{"compound": "titanium disilicide (TiSi2)", "space_group": "Fddd, orthorhombic", "system": "Si interstitial, in an open site, not as a dumbbell, lowest such form found, with a the shortest axis and c the longest", "method": "RPBE + dilute-defect thermodynamics with r2SCAN vibrations", "remark": "not checked against measurements", "log10 ceq (per lattice site) at 400 °C, stoichiometric composition": -16.5, "lg cd at thermal equilibrium, 400 °C, +0.2 at.% Si off stoichiometry, cd per lattice site": -11.4, "lg cd at thermal equilibrium, 400 °C, +0.2 at.% Ti off stoichiometry, cd per lattice site": -20.8}
{"compound": "Al3Li", "space_group": "Pm-3m, cubic", "system": "Al interstitial, Al-Al dumbbell on Al's site, oriented about ⟨001⟩", "method": "PBEsol + dilute-defect thermodynamics with r2SCAN vibrations", "remark": "not checked against measurements", "log10 ceq (per lattice site) at 400 °C, stoichiometric composition": -17.2, "lg cd at thermal equilibrium, 400 °C, +0.2 at.% Al off stoichiometry, cd per lattice site": -17.2, "lg cd at thermal equilibrium, 400 °C, +0.2 at.% Li off stoichiometry, cd per lattice site": -17.3}
{"compound": "Mo5Si3", "space_group": "I4/mcm", "system": "Mo on Si's site paired with interstitial Si, lowest such form found", "method": "RPBE + dilute-defect thermodynamics with r2SCAN vibrations", "remark": "not checked against measurements", "log10 ceq (per lattice site) at 400 °C, stoichiometric composition": -35.0, "lg cd at thermal equilibrium, 400 °C, +0.2 at.% Mo off stoichiometry, cd per lattice site": -33.0, "lg cd at thermal equilibrium, 400 °C, +0.2 at.% Si off stoichiometry, cd per lattice site": -37.4}
{"compound": "pentatungsten trisilicide (W5Si3)", "space_group": "I4/mcm, tetragonal", "system": "Si antisite on the W site, site of multiplicity 16 and symmetry m..", "method": "RPBE + dilute-defect thermodynamics with r2SCAN vibrations", "remark": "not checked against measurements", "log10 ceq (per lattice site) at 400 °C, stoichiometric composition": -13.6, "lg cd at thermal equilibrium, 400 °C, +0.2 at.% Si off stoichiometry, cd per lattice site": -10.2, "lg cd at thermal equilibrium, 400 °C, +0.2 at.% W off stoichiometry, cd per lattice site": -14.9}
{"compound": "Al5Mo", "space_group": "R-3c, rhombohedral", "system": "Al antisite on the Mo site", "method": "PBEsol + dilute-defect thermodynamics with r2SCAN vibrations", "remark": "not checked against measurements", "log10 ceq (per lattice site) at 400 °C, stoichiometric composition": -7.1, "lg cd at thermal equilibrium, 400 °C, +0.2 at.% Al off stoichiometry, cd per lattice site": -2.7, "lg cd at thermal equilibrium, 400 °C, +0.2 at.% Mo off stoichiometry, cd per lattice site": -19.0}
{"compound": "trimolybdenum silicide (Mo3Si)", "space_group": "Pm-3n, cubic", "system": "Mo antisite on the Si site", "method": "r2SCAN + dilute-defect thermodynamics with r2SCAN vibrations", "remark": "not checked against measurements", "log10 ceq (per lattice site) at 400 °C, stoichiometric composition": -12.6, "lg cd at thermal equilibrium, 400 °C, +0.2 at.% Mo off stoichiometry, cd per lattice site": -2.7, "lg cd at thermal equilibrium, 400 °C, +0.2 at.% Si off stoichiometry, cd per lattice site": -22.5}
{"compound": "osmium monosilicide (OsSi)", "space_group": "Pm-3m, cubic", "system": "Si antisite on the Os site", "method": "PBEsol + dilute-defect thermodynamics with r2SCAN vibrations", "remark": "not checked against measurements; uses lower magnetic states in which it wasn't relaxed", "log10 ceq (per lattice site) at 400 °C, stoichiometric composition": -23.0, "lg cd at thermal equilibrium, 400 °C, +0.2 at.% Os off stoichiometry, cd per lattice site": -35.7, "lg cd at thermal equilibrium, 400 °C, +0.2 at.% Si off stoichiometry, cd per lattice site": -10.3}
{"compound": "Al5W", "space_group": "P6_322, hexagonal", "system": "vacancy on the Al sublattice, site of multiplicity 2 and symmetry 3.2, lowest such form found", "method": "r2SCAN + dilute-defect thermodynamics with r2SCAN vibrations", "remark": "this method missed its lab check on diffusion in compounds", "log10 ceq (per lattice site) at 400 °C, stoichiometric composition": -12.4, "lg cd at thermal equilibrium, 400 °C, +0.2 at.% Al off stoichiometry, cd per lattice site": -13.7, "lg cd at thermal equilibrium, 400 °C, +0.2 at.% W off stoichiometry, cd per lattice site": -10.8}
{"compound": "RhSi", "space_group": "P213", "system": "interstitial Rh, in an open site, not as a dumbbell, lowest such form found", "method": "r2SCAN + dilute-defect thermodynamics with r2SCAN vibrations", "remark": "not checked against measurements", "log10 ceq (per lattice site) at 400 °C, stoichiometric composition": -27.2, "lg cd at thermal equilibrium, 400 °C, +0.2 at.% Rh off stoichiometry, cd per lattice site": -21.8, "lg cd at thermal equilibrium, 400 °C, +0.2 at.% Si off stoichiometry, cd per lattice site": -32.7}
{"compound": "Al3Y", "space_group": "P6_3/mmc, hexagonal", "system": "Al interstitial, in an open site, not as a dumbbell, lowest such form found", "method": "RPBE + dilute-defect thermodynamics with r2SCAN vibrations", "remark": "not checked against measurements", "log10 ceq (per lattice site) at 400 °C, stoichiometric composition": -20.1, "lg cd at thermal equilibrium, 400 °C, +0.2 at.% Al off stoichiometry, cd per lattice site": -18.2, "lg cd at thermal equilibrium, 400 °C, +0.2 at.% Y off stoichiometry, cd per lattice site": -23.6}
{"compound": "tantalum trialuminide (Al3Ta)", "space_group": "I4/mmm, tetragonal", "system": "vacancy on the Al sublattice, site of multiplicity 2 and symmetry 4/mmm, D022 structure", "method": "PBEsol + dilute-defect thermodynamics with r2SCAN vibrations", "remark": "the same calculation in r2SCAN missed its lab check on diffusion in compounds", "log10 ceq (per lattice site) at 400 °C, stoichiometric composition": -12.1, "lg cd at thermal equilibrium, 400 °C, +0.2 at.% Al off stoichiometry, cd per lattice site": -14.3, "lg cd at thermal equilibrium, 400 °C, +0.2 at.% Ta off stoichiometry, cd per lattice site": -10.4}
{"compound": "Al6Re", "space_group": "Cmcm, orthorhombic", "system": "vacancy on the Al sublattice, site of multiplicity 8 and symmetry ..m", "method": "r2SCAN + dilute-defect thermodynamics with r2SCAN vibrations", "remark": "this method missed its lab check on diffusion in compounds", "log10 ceq (per lattice site) at 400 °C, stoichiometric composition": -17.3, "lg cd at thermal equilibrium, 400 °C, +0.2 at.% Al off stoichiometry, cd per lattice site": -18.5, "lg cd at thermal equilibrium, 400 °C, +0.2 at.% Re off stoichiometry, cd per lattice site": -15.9}
{"compound": "HfAl", "space_group": "Cmcm, orthorhombic", "system": "vacancy on the Al sublattice", "method": "r2SCAN + dilute-defect thermodynamics with r2SCAN vibrations", "remark": "this method missed its lab check on diffusion in compounds", "log10 ceq (per lattice site) at 400 °C, stoichiometric composition": -16.1, "lg cd at thermal equilibrium, 400 °C, +0.2 at.% Al off stoichiometry, cd per lattice site": -19.6, "lg cd at thermal equilibrium, 400 °C, +0.2 at.% Hf off stoichiometry, cd per lattice site": -12.7}
{"compound": "TaSi2", "space_group": "P6222", "system": "interstitial Si, in an open site, not as a dumbbell, lowest such form found", "method": "RPBE + dilute-defect thermodynamics with r2SCAN vibrations", "remark": "not checked against measurements", "log10 ceq (per lattice site) at 400 °C, stoichiometric composition": -28.6, "lg cd at thermal equilibrium, 400 °C, +0.2 at.% Si off stoichiometry, cd per lattice site": -23.3, "lg cd at thermal equilibrium, 400 °C, +0.2 at.% Ta off stoichiometry, cd per lattice site": -34.9}
{"compound": "zirconium trialuminide (Al3Zr)", "space_group": "I4/mmm, tetragonal", "system": "vacancy on the Zr sublattice, D023 structure", "method": "r2SCAN + dilute-defect thermodynamics with r2SCAN vibrations", "remark": "this method missed its lab check on diffusion in compounds", "log10 ceq (per lattice site) at 400 °C, stoichiometric composition": -11.8, "lg cd at thermal equilibrium, 400 °C, +0.2 at.% Al off stoichiometry, cd per lattice site": -3.1, "lg cd at thermal equilibrium, 400 °C, +0.2 at.% Zr off stoichiometry, cd per lattice site": -18.8}
{"compound": "ScAl", "space_group": "Pm-3m, cubic", "system": "vacancy on the Al sublattice", "method": "RPBE + dilute-defect thermodynamics with r2SCAN vibrations", "remark": "the same calculation in r2SCAN missed its lab check on diffusion in compounds", "log10 ceq (per lattice site) at 400 °C, stoichiometric composition": -6.2, "lg cd at thermal equilibrium, 400 °C, +0.2 at.% Al off stoichiometry, cd per lattice site": -7.7, "lg cd at thermal equilibrium, 400 °C, +0.2 at.% Sc off stoichiometry, cd per lattice site": -4.9}